r²SCAN gives NiAs-type VP (P63/mmc) (started as NiAs type) (remark: doubtful) a mean Fermi velocity of 2.414 10⁵ m/s, a Drude plasma energy (mean over directions) of 3.189 eV and a Drude plasma energy (along c) of 3.568 eV. BEEF-vdW predicts that LaSc3 (Cmmm) (remark: doubtful) has a mean Fermi velocity of 1.801 10⁵ m/s. vdW-DF3-opt2 gives Al1 Cu2 Ta1 (Fm-3m) a mean Fermi velocity of 3.563 10⁵ m/s, a shear modulus (Hill average) of 43.21 GPa, a Young's modulus (Hill average) of 119.5 GPa, an elastic constant C11 of 197.9 GPa, an elastic constant C12 of 157.1 GPa and an elastic constant C44 of 70.96 GPa. rev-vdW-DF2 predicts that AgAuIn2 (Amm2) (on the lattice of AgZnIn2) (remark: doubtful) has a mean Fermi velocity of 11.24 10⁵ m/s. GGA-PBEsol gives Al3Sn (Pm-3m) (remark: doubtful) a mean Fermi velocity of 10.44 10⁵ m/s. r²SCAN predicts that ordered HfIn0.5Ga0.5 (P4/mmm) (remark: doubtful) has a mean Fermi velocity of 4.646 10⁵ m/s. GGA-PBEsol gives Ti3Ge (Pm-3m) (remark: doubtful) a mean Fermi velocity of 2.211 10⁵ m/s. LDA (VWN) gives Au1 Hf1 Mg2 (F-43m) (remark: doubtful) a mean Fermi velocity of 4.950 10⁵ m/s. HISS gives Ba2 Cu1 Pd1 (R3m) (remark: doubtful) a mean Fermi velocity of 4.570 10⁵ m/s. GGA-PBEsol gives Au1 Li3 (Pm-3m) (remark: doubtful) a mean Fermi velocity of 7.089 10⁵ m/s. HSE predicts that Cd1 Pt1 Rh1 Zn1 (Pmmm) (remark: doubtful) has a mean Fermi velocity of 7.935 10⁵ m/s. HSE predicts that MoNi (Pmma) (remark: doubtful) has a mean Fermi velocity of 4.203 10⁵ m/s. DFT-LDA gives tetrataenite (NiFe) (+0.5% biaxial strain in the (110) plane) (remark: doubtful) a mean Fermi velocity of 4.706 10⁵ m/s. r²SCAN gives IrCu3 (P-6m2) (remark: doubtful) a mean Fermi velocity of 5.257 10⁵ m/s. rMS-RPBEl predicts that Au1 Cu1 Sn1 Zr1 (F-43m) (remark: doubtful) has a mean Fermi velocity of 4.504 10⁵ m/s. OFR2 predicts that Ba2SrNa (Cmmm) (on the lattice of Ba2SrCa) (remark: doubtful) has a mean Fermi velocity of 2.586 10⁵ m/s.